First-principles data

ωB97X-D3(BJ) run on gaseous tBuNH2⁺, doublet, cation of: tert-butylamine finished: bond length between C and H = 1.100 Å, minimum C-C bond length = 1.531 Å, maximum carbon-carbon bond distance = 1.590 Å, bond length between C and N = 1.423 Å, bond length between N and H = 1.020 Å
r2SCAN meta-GGA run on InGaZnO4 quenched into the amorphous state at 3 K ps⁻¹, Ga atom (neighbours O at 1.83, 1.86 and 1.86 Å; H at 1.61 Å; nearest metal Zn at 2.85 Å; 1.61 Å from the defect) at an O vacancy holding one H (charge -1; as H on metal; the missing O was bonded to 1 Ga and 2 Zn; nearest metals Ga at 1.8 Å, Zn at 2.0 Å, Zn at 2.7 Å, Ga at 3.0 Å and Ga at 3.3 Å) (remark: such values missed their lab check; a learned potential made the glass; metals trap two of the electrons, and in HSE06 such forms are almost never as stable as charge +1; includes a lasting rearrangement of the glass) finished: ⁷¹Ga NMR quadrupolar coupling parameter C_Q = 12.2 MHz, η (EFG) = 0.19